Mg5S3Se2 (space group R3m) by DFT-r2SCAN => formation energy -1.57 eV/atom
Sb$_2$Se$_2$Te, nanosheet, +3% biaxial strain in its plane by DFT-PBE => mean distance to the nearest neighbour 2.955 Å, height between the outermost atoms 6.786 Å, shortest distance from Te to its first shell of neighbours 3.012 Å, longest distance from Te to its first shell of neighbours 3.012 Å